Calculated properties

TaSn₃S₅TeSe₂ (space group Pm) by optB88-vdW => density of electronic states g(E) within roughly 0.4 eV on either side of the Fermi level 0.282 states/eV per atom, E_mix (ref. TaSn₃S₅Se₃ and TaSn₃S₅Te₃, both Pm) 5.280 meV/atom
CdZn₃SeTe₃ (space group R3m), at 2 GPa by PBEsol (remark: without LO-TO splitting) => highest Γ-point phonon frequency 229 1/cm
SnPbGeTe3 (space group Cc) by r2SCAN => average volume per atom 32.6 A^3/atom
Pb₂Sn₂SeSTe₂ (space group Pm) by r2SCAN => average volume per atom 30.6 A^3/atom